crystal & symmetry & functional & spin polarisation of the current, negative for the minority spin [%] & lowest plasma frequency of any direction [eV] & highest plasma frequency of any direction [eV] & resistivity times mean free path [10⁻¹⁶ Ω m²] & resistivity times mean free path, along the best axis [10⁻¹⁶ Ω m²] & resistivity times mean free path, along the worst axis [10⁻¹⁶ Ω m²] \\
\hline
tetragonal Ni$_{8}$Si & I4/mmm & DFT (r2SCAN) & 38 & 5.35 & 5.43 & 7.5 & 7.0 & 7.9 \\
Fe5Co4 & I4/mmm & DFT (r2SCAN) & 73 & 6.67 & 6.75 & 9.3 & 8.4 & 9.9 \\
orthorhombic Mn$_{3}$Co$_{3}$Ga$_{2}$ & Pmmm & DFT (r2SCAN) & 65 & 3.79 & 4.20 & 14.3 & 13.2 & 15.3 \\
orthorhombic MoIr$_{2}$ & Cmcm & DFT (r2SCAN) & 0.00 & 2.92 & 6.43 & 11.7 & 6.6 & 31.8 \\
orthorhombic Ti$_{5}$Rh$_{6}$Cu & Immm & DFT (r2SCAN) & 0.00 & 1.99 & 5.05 & 13.8 & 6.3 & 36.5 \\
cubic Mn$_{4}$Ir$_{7}$Ge$_{6}$ & Im$\bar{3}$m & DFT (r2SCAN) & 68 & 2.60 & 2.60 & 27.7 & 27.7 & 27.7 \\
ReAl6 & Cmcm & DFT (r2SCAN) & 0.00 & 2.44 & 3.58 & 28.9 & 22.0 & 49.0 \\
Zr2NiAl3 & R-3m & DFT (r2SCAN) & 0.00 & 1.71 & 2.10 & 42.9 & 38.7 & 54.8 \\
G-phase Sc$_{6}$Co$_{16}$Si$_{7}$ & - & DFT (r2SCAN) & 0.00 & 1.44 & 1.44 & 31.9 & 31.9 & 31.9 \\
tetragonal ScMn$_{4}$Al$_{8}$ & I4/mmm & DFT (r2SCAN) & 0.00 & 2.29 & 3.27 & 27.6 & 17.9 & 37.8 \\
Li2La3Al9 & Immm & DFT (r2SCAN) & 0.00 & 2.51 & 3.27 & 27.8 & 21.5 & 38.3 \\
cubic NbRh$_{7}$ & Fm$\bar{3}$m & DFT (r2SCAN) & 0.00 & 6.53 & 6.53 & 6.4 & 6.4 & 6.4 \\
orthorhombic Gd$_{2}$Co$_{2}$Al & Immm & DFT (r2SCAN) & -28 & 2.63 & 4.18 & 15.9 & 12.2 & 23.5 \\
monoclinic Ni$_{3}$IrGe$_{4}$ & Pm & DFT (r2SCAN) & 0.00 & 2.72 & 4.13 & 20.0 & 16.0 & 34.9 \\
cubic Laves phase YIr$_{2}$ & - & DFT (r2SCAN) & 0.00 & 2.54 & 2.54 & 25.1 & 25.1 & 25.1 \\
tetragonal MnGaAl & P4/nmm & DFT (r2SCAN) & 0.00 & 2.32 & 5.87 & 13.6 & 9.8 & 62.4 \\
cubic Co$_{4}$Ga$_{3}$Ge & Im$\bar{3}$m & DFT (r2SCAN) & 0.00 & 4.49 & 4.49 & 15.3 & 15.3 & 15.3 \\
orthorhombic PrCoAl$_{4}$ & Pmma & DFT (r2SCAN) & 0.00 & 1.75 & 2.06 & 50.2 & 46.8 & 58.6 \\
orthorhombic NbFeAl & Cmcm & DFT (r2SCAN) & 0.00 & 1.80 & 2.31 & 20.7 & 18.2 & 26.2 \\
orthorhombic YCu$_{2}$ & Imma & DFT (r2SCAN) & 0.00 & 3.51 & 5.19 & 14.1 & 10.4 & 19.1 \\
tetragonal FeNi$_{3}$Be$_{2}$ & P4/mmm & DFT (r2SCAN) & 43 & 5.79 & 6.10 & 9.8 & 9.7 & 10.1 \\
tetragonal Zr$_{5}$Al$_{3}$ & I4/mcm & DFT (r2SCAN) & 13 & 1.73 & 3.05 & 27.6 & 16.7 & 40.9 \\
orthorhombic LaAl$_{5}$ & Cmcm & DFT (r2SCAN) & 0.00 & 3.11 & 4.97 & 17.3 & 13.4 & 26.7 \\
cubic Nb$_{3}$Mo$_{13}$ & Pm$\bar{3}$m & DFT (r2SCAN) & 0.00 & 6.79 & 6.79 & 9.0 & 9.0 & 9.0 \\
Al$_{8}$Cu$_{4}$Tb & No. 139 & DFT (r2SCAN) & 0.00 & 4.38 & 4.57 & 17.7 & 16.6 & 18.3 \\
tetragonal Ni$_{4}$Si & I4/m & DFT (r2SCAN) & 0.00 & 4.14 & 4.65 & 8.2 & 7.8 & 8.8 \\
orthorhombic MnCo$_{6}$Al$_{5}$ & Cmmm & DFT (r2SCAN) & 0.00 & 1.72 & 3.88 & 19.0 & 11.3 & 45.9 \\
cubic GdAl$_{3}$ & Pm$\bar{3}$m & DFT (r2SCAN) & 0.00 & 4.96 & 4.96 & 17.3 & 17.3 & 17.3 \\
tetragonal Mn$_{3}$Al$_{5}$ & P4/mmm & DFT (r2SCAN) & 0.00 & 2.50 & 4.00 & 19.8 & 16.5 & 33.2 \\
BaAg3Al2 & Cmcm & DFT (r2SCAN) & 0.00 & 2.95 & 3.97 & 22.2 & 17.7 & 26.5 \\
orthorhombic WIr$_{2}$ & Pnma & DFT (r2SCAN) & 0.00 & 2.60 & 3.27 & 30.5 & 23.4 & 37.4 \\
rhombohedral Nb$_{2}$W$_{3}$Mo$_{2}$ & R$\bar{3}$m & DFT (r2SCAN) & 0.00 & 6.18 & 6.67 & 9.6 & 9.4 & 10.0 \\